DFT results

According to r2SCAN on HSE06 geometries, a Mn_Zr center in baddeleyite (zirconia) (charge -2, spin 5/2, about C1 symmetry, nucleus: O with 2 Zr at 1.98 to 2.07 Å and 1 Mn at 2.12 Å, 2.12 Å from the atom with the most spin) (remark: in a test radical the isotropic part was over 25% off the all-electron value) has an isotropic ¹⁷O hyperfine coupling a of -8.70 MHz and an axial ¹⁷O hyperfine coupling b (A∥ = a + 2b) of -0.99 MHz.

At the r2SCAN ΔSCF on r2SCAN+rVV10 geometries level, a Ga atom (in C6H18ClGaSbSi2; bonded to Cl and Sb, and to 2 O of the surface) of the adsorbed product of the step O-GaCl2* + Sb(SiMe3)3 → O-GaCl(Sb(SiMe3)2)* + SiMe3Cl (earlier: GaCl3 monomer binds at O-H and loses Cl as HCl) on α-cristobalite SiO2 (101) with silanol number α_OH = 4.9 nm⁻² (single silanols) (areal coverage of 0.61 per square nanometer) (remark: its lab check passed, but had no case like this; its calibration, in a metal, may not carry over; the product may have lower forms; less sure, as electrons probably drifted into a level that the hole pulls down) shows a core-level Ga 2p3/2 binding energy (from the vacuum level of the adsorbate-free surface, calibrated to one measured line) of 1123.46 eV.

At the r2SCAN level, interstitial Br in RuSi [Pm-3m] (most stable site, Br next to 2 Si and 4 Ru, host Si displaced off the lattice sites, Br taken from HBr with release of H2) (remark: not checked against measurements; the small cell strains the interstitial, raising its energy) shows a solution energy (without zero-point energy) of 11.41 eV and a solution energy (with zero-point energy) of 11.43 eV.

At the r2SCAN level, an O atom (bonded to 3 In and 1 Zn; 3.82 Å from the defect) at an O vacancy (charge 0; the missing O was bonded to 3 In and 1 Zn; nearest metals In at 1.7 Å, Zn at 1.8 Å, In at 2.1 Å, In at 2.6 Å and Zn at 3.5 Å) in non-crystalline In–Ga–Zn oxide with [In]:[Ga]:[Zn] = 2:1:2 (remark: not checked against measurements; a learned potential made the glass; with the core hole its sign may differ) shows an initial-state O 1s binding-energy shift (relative to its element's mean in the defect-free film) of 0.52 eV and an initial-state O 1s binding-energy shift (relative to the same atom without the defect) of 0.09 eV.